Calculated properties

Calculations on the Y–Y complex (YAl–YAl) in alpha-Al₂O₃ (charge -1, spin 1/2, about C1 symmetry, nucleus: O with 3 Al at 1.79 to 1.97 Å and 1 Y at 2.11 Å, 3.25 Å from the atom with the most spin) with DD-PBE0 on HSE06 geometries yield a Fermi contact hyperfine coupling a_iso of ¹⁷O of -67.5 MHz, a ¹⁷O dipolar hyperfine coupling T (A∥ = a_iso + 2T) of -8.08 MHz and an atomic spin population (Voronoi partitioning) of 0.111 electrons.
With ωB97M-V/SMD//B3LYP-D4, we obtain for the aqueous cleavage of the Si-Ge bond of SiH-Ge at a corner of a ten-atom cage cut from silicon and capped with H, as on a (111) face, with Si elsewhere (a cluster model of SiGe) by water (associative mechanism, in pure water, 3 extra water molecules treated explicitly) (remark: this method missed its lab check; the change with temperature is unreliable; rough, as its top isn't a saddle; ωB97M-V's barriers for Ge and SiGe are far above those from measured etch rates) a Δ‡G at 80 °C (greatest increase from the reactants or any preceding local minimum) of 123.9 kJ mol⁻¹, a log10 of the per-bond transition state theory rate in s⁻¹ at 80 °C in pure H2O of -5.5, a Δ‡G at 160 °C (greatest increase from the reactants or any preceding local minimum) of 135.7 kJ mol⁻¹ and a log10 of the per-bond transition state theory rate in s⁻¹ at 160 °C in pure H2O of -3.4.
With DFT-r2SCAN, we obtain for V_As near the interface of coherently strained Al₀.₂₅Ga₀.₇₅As on GaAs(001) (in the Al₀.₂₅Ga₀.₇₅As, 7.8 Å away from interface 2, site bonded to 1 aluminum and 3 gallium atoms) (remark: one site in one model; not converged with the cell's size; the same calculation in HSE06 missed its lab check) an E_t − E_v (-1/-3), GaAs of 0.84 eV.
With DFT-PBEsol, we obtain for a 4-atom Ni cluster on bare RuO2(110) (unreacted with the surface) (remark: the same calculation in r2SCAN+rVV10 missed its lab check; the program warned about an electronic state; the slab's magnetism may be an artefact) an energy of the heaped or upright form relative to the flat-lying form of 0.61 eV.
Calculations on non-polar orthorhombic (Pbcn) HfO2 with Se on 1.56% of the anion sites (stress-free, Hf32O63Se cell) with r²SCAN+rVV10 (remark: not checked against measurements) yield a pseudocubic short-axis length of 4.927 Å, an intermediate edge length of the pseudocubic cell of 5.218 Å and a longest pseudocubic lattice constant of 5.727 Å.
With r²SCAN + T-matrix and Boltzmann transport, we obtain for a Ta substitutional on C (TaC) in 4H-CSi [P6₃mc, No. 186] (4H structure, Ta displaced from the quasi-cubic C site on relaxation, defect charge +2, 1 unpaired spin, no electron-phonon scattering, defect density 1e20 cm^-3, orientationally averaged) (remark: this method missed its lab check on dopants that give free carriers; the defect's scattering is probably a little low; leaves out scattering by the defect's spin or reorientation) a LTC at 300 K with a 20 nm boundary MFP of 19.9 W/m·K, a LTC at 300 K with a 100 nm boundary MFP of 34.5 W/m·K and a LTC at 300 K with a 1000 nm boundary MFP of 47.8 W/m·K.
Calculations on O₂Zr [Pca2₁, No. 29] (polar orthorhombic, shortest axis b and longest a, tensile loading along [010] with the other five stress components relaxed) with DFT-r2SCAN yield a transverse strain perpendicular to the loading direction and to [100] at 13.8% tensile strain of -3.1 %, a transverse strain perpendicular to the loading direction and to [100] at 15% tensile strain of -3.1 %, a transverse strain perpendicular to the loading direction and to [100] at 16.2% tensile strain of -2.9 % and a transverse strain perpendicular to the loading direction and to [100] at 17.5% tensile strain of -2.3 %.
With LAK on r²SCAN geometries, we obtain for an O atom (bonded to 2 In, 1 Ga and 1 Zn; 3.89 Å from the defect) at interstitial H (charge -1; as H on metal; nearest metals In at 1.9 Å, In at 2.0 Å, Ga at 3.0 Å, Ga at 3.2 Å and In at 3.4 Å) in amorphous indium gallium zinc oxide with an atomic ratio of In:Ga:Zn = 2:3:1 (remark: such values missed their lab check; a learned potential made the glass; the structure isn't a minimum in HSE06; usually not the lowest form at this charge; the sign means little, as η is near 1) a ¹⁷O quadrupole coupling constant (C_Q) of -1.42 MHz.
Calculations on the oxidation by aqueous H₂O₂ of the Si–Si bond in silicon modeled as a SiH(SiH₃)₂–SiH₃ cluster (with 1 more explicit water and 1 M etchant, oxidation over multiple steps) with r²SCAN-D4/SMD//B3LYP-D4 (remark: this method missed its lab check; the change with temperature is unreliable) yield a log10 of the per-bond transition state theory rate in s⁻¹ at 80 °C in 1 M etchant of -8.8.
With optB88-vdW//rev-vdW-DF2, we obtain for an acac adlayer on the Al-terminated (101̄1) surface of Ni₂Al₃ (1.93 nm² cell, acac: acetylacetonate) (remark: not checked against measurements; at best metastable in rev-vdW-DF2; a forced packing, past saturation) an adsorbate formation energy, averaged over all adsorbates at 4.1/nm², with respect to CH₄(g), H₂O(g) and H₂(g) of 3.02 eV.
With ωB97M-V//ωB97X-D3(BJ), we obtain for the gas-phase dissociation Sc(OAc)3 → Sc(OAc)2 + OAc (remark: not checked against measurements) a 0 K bond dissociation energy of 5.79 eV.
Calculations on the As–vacancy complex (AsGe–VO) in rutile GeO₂ (charge 0, spin 1/2, about Cs symmetry, nucleus: O with 2 Ge at 1.82 to 1.86 Å and 1 As at 1.99 Å, 4.59 Å from the atom with the most spin) with DFT-HSE06 (remark: this charge is never the stable one) yield a spin-up minus spin-down p occupation in the atom's PAW sphere of 0.032 electrons.
With ωB97M-V//ωB97X-D3(BJ), we obtain for the gas-phase abstraction Mo((CH3)3CN)2Cl2 + H → Mo((CH3)3CN)2Cl + HCl (remark: this method missed its lab check on transition metals' reaction enthalpies) a heat of reaction ΔH at 298 K of -30.6 kJ mol⁻¹, a ΔG of reaction at 100 °C and 1 bar of -51.4 kJ mol⁻¹, a ΔG of reaction at 200 °C and 1 bar of -56.9 kJ mol⁻¹, a ΔG of reaction at 300 °C and 1 bar of -62.1 kJ mol⁻¹ and a ΔG of reaction at 400 °C and 1 bar of -67.1 kJ mol⁻¹.
Calculations on a Sc substitutional on Sn (ScSn) in tetragonal rutile O₂Sn (spin-1/2 center with charge 0, near-Cs symmetry) with DFT-HSE06 yield a N↑ − N↓ summed over all O atoms of 1.02 electrons, a N↑ − N↓ summed over all Sc atoms of -0.01 electrons and a N↑ − N↓ summed over all Sn atoms of -0.02 electrons.
With rev-vdW-DF2, we obtain for the band of the symmetric Hf-Cl stretch of Cl bonded to Hf (one mode per cell) at the reacting site after the step Zn-O-H* + HfCl4 → Zn-O-HfCl3* + HCl (earlier: ZnMe2 binds at O-H and loses Me as CH4, then H2O replaces the grafted group's Me with OH, releasing CH4) on α-cristobalite SiO₂(101) with a single-silanol density of 4.9 nm⁻² (1.6 nm² supercell) (remark: not checked against measurements; the product may have lower forms; less sure, as it couples to atoms that were held) a surface-normal component of the infrared intensity per cell of 3.0 km/mol.
With transition-state theory with Eckart tunneling on ωB97M-V//ωB97X-D3(BJ), we obtain for the protolytic elimination of HF from SiF₄ + (CH₃)₃CNH₂ to form SiF₃NHC(CH₃)₃ in the gas phase (remark: this method missed its lab check on rates) a log10 of the bimolecular rate constant in cm³/(molecule·s) at 100 °C (high-pressure limit) of -26.9, a log10 of the bimolecular rate constant in cm³/(molecule·s) at 200 °C (high-pressure limit) of -24.3, a log10 of the bimolecular rate constant in cm³/(molecule·s) at 300 °C (high-pressure limit) of -22.6 and a log10 of the bimolecular rate constant in cm³/(molecule·s) at 400 °C (high-pressure limit) of -21.4.